Calculated properties

crystal & theory & remark & result \\
\hline
surface step CCCC* ⟶ CCC* + C* on the silicon-terminated (112) facet of tetragonal WSi$_{2}$ & r2SCAN+rVV10//rev-vdW-DF2 & the same calculation in rev-vdW-DF2 missed its lab check; the surface itself rearranges; the barrier may be too low, as DFT didn't follow the whole path; the barrier may be far too high, as the path may not begin at the reactant's lowest pose & activation barrier from the adsorbed reactant 1.53 eV \\
decomposition of chemisorbed or physisorbed NiCl$_{2}$ to surface-bound NiCl and Cl on Al/Ni-terminated NiAl(110) & optB88-vdW//rev-vdW-DF2 & the same calculation in rev-vdW-DF2 missed its lab check & activation barrier from the adsorbed reactant 0.23 eV; energy of the transition state relative to the gas-phase reactant -2.86 eV \\